DFT results

[r²SCAN] Mo3InC2 (space group P63/mmc): enthalpy of formation = -0.01 eV per atom
[PET-OMAD-S (machine-learned potential)] Ta₂Nb₉ (space group C2/m, No. 12): enthalpy of formation = 0.00 eV per atom
[LDA] La₄Li₄SiGe₃ (space group C2, No. 5) (remark: doubtful: it includes the strain energy of another functional's geometry): enthalpy of formation = -0.45 eV per atom
[HSE06+D3(BJ)] C3H5Cl5NNb (space group Pna21): enthalpy of formation = -0.64 eV per atom
[WC] YMoN₃ (space group Ama2, No. 40): enthalpy of formation = -1.26 eV per atom
[RPA@r2SCAN] Ti₂Mo₂C₃ (space group R3m, No. 160) (remark: doubtful: it includes the strain energy of another functional's geometry): enthalpy of formation = -0.40 eV per atom
[LDA] Hf₂CoIr₂NiAl₂ (space group P-4m2, No. 115) (remark: doubtful: it includes the strain energy of another functional's geometry): enthalpy of formation = -0.78 eV per atom
[PBEsol] Ba₄Cu₂Au (space group P1, No. 1), atomic ordering with P1 symmetry: enthalpy of formation = -0.13 eV per atom
[PBEsol] LuCr₄C₄ (space group I4/m, No. 87): enthalpy of formation = -0.27 eV per atom
[SCAN] NaLaSn₂O₆ (space group P4/mmm, No. 123) (remark: doubtful: it includes the strain energy of another functional's geometry): enthalpy of formation = -2.39 eV per atom
[HSE06] Eu₂H₃Cl (space group P-3m1, No. 164): enthalpy of formation = -1.15 eV per atom
[PET-OMat-S (machine-learned potential)] Sc₂Te₃ (space group Fddd, No. 70): enthalpy of formation = -1.23 eV per atom